First-principles data

crystal & symmetry & case & theory & result & expt. \\
\hline
C$_{14}$H$_{18}$Ag$_{2}$Cl$_{4}$N$_{2}$ & C2/m & - & HISS & calculated lowest direct band-gap energy E$_{dir}$ 1.919 eV; hole effective mass (harmonic mean over directions) 3.001 mₑ & - \\
PbGeSeO$_{6}$ & P312 & +1.5% uniaxial deformation along [0001], cell otherwise fixed & DFT (PBEsol) & calculated lowest direct band-gap energy E$_{dir}$ 2.076 eV & - \\
Pb2Zr3O8 & C2/m & - & MN12-SX & calculated lowest direct band-gap energy E$_{dir}$ 4.740 eV & - \\
bismuth sesquioxide & P$\bar{4}$2$_{1}$c & - & r2SCAN meta-GGA & calculated lowest direct band-gap energy E$_{dir}$ 2.021 eV & band gap = 2.58 eV (β, tetragonal) \\
zinc orthosilicate phase II & - & -3% axial strain in the [001] direction & HSE06@PBE & calculated lowest direct band-gap energy E$_{dir}$ 4.784 eV & unstrained Zn2SiO4 (willemite, R-3): band gap = 5.4 eV \\
LiO2Cl & Cmcm & - & B1WC & calculated lowest direct band-gap energy E$_{dir}$ 4.759 eV & - \\
K$_{2}$BaGeSSe$_{3}$ & P1 & constrained to the BaAg$_{2}$GeSSe$_{3}$ lattice & HSE06 hybrid DFT & calculated lowest direct band-gap energy E$_{dir}$ 2.495 eV; hole effective mass (harmonic mean over directions) 0.951 mₑ & - \\
Cd2SnGeS6 & R3 & - & HSE06+D3(BJ) & calculated lowest direct band-gap energy E$_{dir}$ 1.445 eV & - \\
ZrRb$_{2}$Br$_{6}$ & Fm$\bar{3}$m & - & rVV10+U & calculated lowest direct band-gap energy E$_{dir}$ 2.499 eV & - \\
Al$_{3}$GaAs$_{4}$ & P$\bar{4}$3m & - & HSE06@PBE & calculated lowest direct band-gap energy E$_{dir}$ 2.005 eV & Ga0.25Al0.75As (alloy, F-43m): smallest direct gap = 2.42 eV (300 K, Schottky barrier photoresponse) \\
Mg$_{2}$SrSb$_{2}$O$_{8}$ & P$\bar{3}$ & constrained to the SrMg$_{2}$P$_{2}$O$_{8}$ lattice & AM05 & calculated lowest direct band-gap energy E$_{dir}$ 2.721 eV & - \\
Cu$_{2}$MgSiSSe$_{3}$ & Cm & ε$_{biax}$ = +1.6% in the (001) plane & MS2 & calculated lowest direct band-gap energy E$_{dir}$ 1.294 eV & - \\